Calculated properties

[r2SCAN+SOC] monoclinic Zn3SeS2 in Cc, hole carriers: Seebeck coefficient at 600 K (doping 1e+18 per cm³) = 652 μV/K, Seebeck coefficient at 600 K (doping 1e+19 per cm³) = 455 μV/K, Seebeck coefficient at 600 K (doping 1e+20 per cm³) = 266 μV/K, Seebeck coefficient at 600 K (doping 1e+21 per cm³) = 117 μV/K
[HSE06+SOC] monoclinic cesium tetrachloroaurate (CsAuCl4) in C2/c, hole carriers: Seebeck coefficient at 600 K (doping 1e+18 per cm³) = 779 μV/K, Seebeck coefficient at 600 K (doping 1e+19 per cm³) = 581 μV/K, Seebeck coefficient at 600 K (doping 1e+20 per cm³) = 382 μV/K, Seebeck coefficient at 600 K (doping 1e+21 per cm³) = 186 μV/K
[HSE06+SOC] α-Y2Si2O7 in P-1, holes (remark: The holes are so heavy that they may hop rather than move in bands, which the calculation assumes): Seebeck coefficient at 600 K (doping 1e+18 per cm³) = 765 μV/K, Seebeck coefficient at 600 K (doping 1e+19 per cm³) = 566 μV/K, Seebeck coefficient at 600 K (doping 1e+20 per cm³) = 368 μV/K, Seebeck coefficient at 600 K (doping 1e+21 per cm³) = 170 μV/K
[r2SCAN+SOC] trigonal Zn2TeSe in P3m1, electrons as charge carriers: Seebeck coefficient at 600 K (doping 1e+18 per cm³) = -334 μV/K, Seebeck coefficient at 600 K (doping 1e+19 per cm³) = -155 μV/K, Seebeck coefficient at 600 K (doping 1e+20 per cm³) = -50 μV/K
[r2SCAN+SOC] orthorhombic Ag2GeS3 in Imm2, electrons as charge carriers (remark: The undoped crystal's own electrons and holes change the coefficient by 10 μV/K or more up to 10¹⁸ per cm³ at 300 K, up to 10¹⁹ at 600 K and up to 10¹⁹ at 900 K, and the second set's often at heavier doping and lower temperature too. Those values hang on the gap, and on giving electrons and holes the same relaxation time. r2SCAN usually makes a gap too narrow. HSE06 gives these bands a gap of 0.80 eV): Seebeck coefficient at 600 K (doping 1e+18 per cm³) = -120 μV/K, Seebeck coefficient at 600 K (doping 1e+19 per cm³) = -154 μV/K, Seebeck coefficient at 600 K (doping 1e+20 per cm³) = -120 μV/K
[r2SCAN+SOC] orthorhombic tantalum nickel selenide (Ta2NiSe5) in Cmcm, electrons as charge carriers (remark: The undoped crystal's own electrons and holes change the coefficient by 10 μV/K or more up to 10²⁰ per cm³ at 300 K, up to 10²¹ at 600 K and up to 10²¹ at 900 K, and the second set's often at heavier doping and lower temperature too. Those values hang on the overlap, and on giving electrons and holes the same relaxation time. r2SCAN can close a real gap. HSE06 gives these bands no gap): Seebeck coefficient at 600 K (doping 1e+18 per cm³) = -16 μV/K, Seebeck coefficient at 600 K (doping 1e+19 per cm³) = -17 μV/K, Seebeck coefficient at 600 K (doping 1e+20 per cm³) = -27 μV/K, Seebeck coefficient at 600 K (doping 1e+21 per cm³) = -62 μV/K
[r2SCAN+SOC] monoclinic rubidium disilicate (Rb2Si2O5) in C2/c, hole carriers (remark: The holes are so heavy that they may hop rather than move in bands, which the calculation assumes): Seebeck coefficient at 600 K (doping 1e+18 per cm³) = 763 μV/K, Seebeck coefficient at 600 K (doping 1e+19 per cm³) = 565 μV/K, Seebeck coefficient at 600 K (doping 1e+20 per cm³) = 366 μV/K, Seebeck coefficient at 600 K (doping 1e+21 per cm³) = 167 μV/K
[HSE06+SOC] monoclinic AgZnGaTe3 in Cm, hole carriers: Seebeck coefficient at 600 K (doping 1e+18 per cm³) = 536 μV/K, Seebeck coefficient at 600 K (doping 1e+19 per cm³) = 343 μV/K, Seebeck coefficient at 600 K (doping 1e+20 per cm³) = 175 μV/K, Seebeck coefficient at 600 K (doping 1e+21 per cm³) = 50 μV/K
[HSE06+SOC] SrCaZnP2 in Cmc21, electrons: Seebeck coefficient at 600 K (doping 1e+18 per cm³) = -568 μV/K, Seebeck coefficient at 600 K (doping 1e+19 per cm³) = -369 μV/K, Seebeck coefficient at 600 K (doping 1e+20 per cm³) = -173 μV/K, Seebeck coefficient at 600 K (doping 1e+21 per cm³) = -31 μV/K
[r2SCAN+SOC] triclinic CuAlCOCl4 in P-1, hole carriers (remark: The holes are so heavy that they may hop rather than move in bands, which the calculation assumes): Seebeck coefficient at 600 K (doping 1e+18 per cm³) = 809 μV/K, Seebeck coefficient at 600 K (doping 1e+19 per cm³) = 611 μV/K, Seebeck coefficient at 600 K (doping 1e+20 per cm³) = 412 μV/K, Seebeck coefficient at 600 K (doping 1e+21 per cm³) = 212 μV/K
[r2SCAN+SOC] scheelite-type silver periodate, hole carriers (remark: The undoped crystal's own electrons and holes change the coefficient by 10 μV/K or more up to 10¹⁸ per cm³ at 300 K, up to 10²⁰ at 600 K and up to 10²¹ at 900 K, and the second set's often at heavier doping and lower temperature too. Those values, of which some even have their sign reversed, hang on the gap, and on giving electrons and holes the same relaxation time. r2SCAN usually makes a gap too narrow. HSE06 gives these bands a gap of 1.62 eV; The holes are so heavy that they may hop rather than move in bands, which the calculation assumes): Seebeck coefficient at 600 K (doping 1e+18 per cm³) = -294 μV/K, Seebeck coefficient at 600 K (doping 1e+19 per cm³) = -181 μV/K, Seebeck coefficient at 600 K (doping 1e+20 per cm³) = 372 μV/K, Seebeck coefficient at 600 K (doping 1e+21 per cm³) = 220 μV/K
[r2SCAN+SOC] beta-La2WO6 in P212121, holes (remark: The holes are so heavy that they may hop rather than move in bands, which the calculation assumes): Seebeck coefficient at 600 K (doping 1e+18 per cm³) = 781 μV/K, Seebeck coefficient at 600 K (doping 1e+19 per cm³) = 583 μV/K, Seebeck coefficient at 600 K (doping 1e+20 per cm³) = 384 μV/K, Seebeck coefficient at 600 K (doping 1e+21 per cm³) = 186 μV/K
[HSE06+SOC] Tl2HgSiSe4 in I-42m, holes: Seebeck coefficient at 600 K (doping 1e+18 per cm³) = 570 μV/K, Seebeck coefficient at 600 K (doping 1e+19 per cm³) = 372 μV/K, Seebeck coefficient at 600 K (doping 1e+20 per cm³) = 180 μV/K, Seebeck coefficient at 600 K (doping 1e+21 per cm³) = 55 μV/K
[HSE06+SOC] tetragonal Ag2CdSiS4 in I-42m, electrons as charge carriers: Seebeck coefficient at 600 K (doping 1e+18 per cm³) = -395 μV/K, Seebeck coefficient at 600 K (doping 1e+19 per cm³) = -206 μV/K, Seebeck coefficient at 600 K (doping 1e+20 per cm³) = -68 μV/K
[r2SCAN+SOC] monoclinic Bi2WO4(TeO3)2 in C2/c, electrons as charge carriers: Seebeck coefficient at 600 K (doping 1e+18 per cm³) = -660 μV/K, Seebeck coefficient at 600 K (doping 1e+19 per cm³) = -461 μV/K, Seebeck coefficient at 600 K (doping 1e+20 per cm³) = -264 μV/K, Seebeck coefficient at 600 K (doping 1e+21 per cm³) = -73 μV/K
[r2SCAN+SOC] monoclinic silver(II) oxide, hole carriers (remark: The undoped crystal's own electrons and holes change the coefficient by 10 μV/K or more up to 10¹⁹ per cm³ at 300 K, up to 10²⁰ at 600 K and up to 10²¹ at 900 K, and the second set's often at heavier doping and lower temperature too. Those values, of which some even have their sign reversed, hang on the gap, and on giving electrons and holes the same relaxation time. r2SCAN usually makes a gap too narrow. HSE06 gives these bands a gap of 0.84 eV): Seebeck coefficient at 600 K (doping 1e+18 per cm³) = -91 μV/K, Seebeck coefficient at 600 K (doping 1e+19 per cm³) = -74 μV/K, Seebeck coefficient at 600 K (doping 1e+20 per cm³) = 94 μV/K, Seebeck coefficient at 600 K (doping 1e+21 per cm³) = 165 μV/K
[HSE06+SOC] orthorhombic Mg5ZnN4 in Pmmn, electrons as charge carriers: Seebeck coefficient at 600 K (doping 1e+18 per cm³) = -377 μV/K, Seebeck coefficient at 600 K (doping 1e+19 per cm³) = -189 μV/K, Seebeck coefficient at 600 K (doping 1e+20 per cm³) = -60 μV/K
[HSE06+SOC] SrCuSbOSe2 in P21/m, electrons: Seebeck coefficient at 600 K (doping 1e+18 per cm³) = -598 μV/K, Seebeck coefficient at 600 K (doping 1e+19 per cm³) = -400 μV/K, Seebeck coefficient at 600 K (doping 1e+20 per cm³) = -205 μV/K, Seebeck coefficient at 600 K (doping 1e+21 per cm³) = -52 μV/K
[HSE06+SOC] tetragonal Cd5TeS4 in I-4m2, electrons as charge carriers: Seebeck coefficient at 600 K (doping 1e+18 per cm³) = -344 μV/K, Seebeck coefficient at 600 K (doping 1e+19 per cm³) = -163 μV/K, Seebeck coefficient at 600 K (doping 1e+20 per cm³) = -51 μV/K
[HSE06+SOC] trigonal BaGaGeH in P3m1, hole carriers: Seebeck coefficient at 600 K (doping 1e+18 per cm³) = 506 μV/K, Seebeck coefficient at 600 K (doping 1e+19 per cm³) = 318 μV/K, Seebeck coefficient at 600 K (doping 1e+20 per cm³) = 168 μV/K, Seebeck coefficient at 600 K (doping 1e+21 per cm³) = 82 μV/K
[HSE06+SOC] AlAsS3 in C2/m, holes: Seebeck coefficient at 600 K (doping 1e+18 per cm³) = 704 μV/K, Seebeck coefficient at 600 K (doping 1e+19 per cm³) = 506 μV/K, Seebeck coefficient at 600 K (doping 1e+20 per cm³) = 308 μV/K, Seebeck coefficient at 600 K (doping 1e+21 per cm³) = 111 μV/K
[HSE06+SOC] rock-salt YP in Fm-3m, electrons: Seebeck coefficient at 600 K (doping 1e+18 per cm³) = -16 μV/K, Seebeck coefficient at 600 K (doping 1e+19 per cm³) = -17 μV/K, Seebeck coefficient at 600 K (doping 1e+20 per cm³) = -26 μV/K, Seebeck coefficient at 600 K (doping 1e+21 per cm³) = -34 μV/K
[r2SCAN+SOC] triclinic Sr4Hf3TiO12 in P-1, hole carriers: Seebeck coefficient at 600 K (doping 1e+18 per cm³) = 829 μV/K, Seebeck coefficient at 600 K (doping 1e+19 per cm³) = 630 μV/K, Seebeck coefficient at 600 K (doping 1e+20 per cm³) = 433 μV/K, Seebeck coefficient at 600 K (doping 1e+21 per cm³) = 239 μV/K
[r2SCAN+SOC] trigonal Sr2H3I in P-3m1, electrons as charge carriers: Seebeck coefficient at 600 K (doping 1e+18 per cm³) = -732 μV/K, Seebeck coefficient at 600 K (doping 1e+19 per cm³) = -534 μV/K, Seebeck coefficient at 600 K (doping 1e+20 per cm³) = -338 μV/K, Seebeck coefficient at 600 K (doping 1e+21 per cm³) = -153 μV/K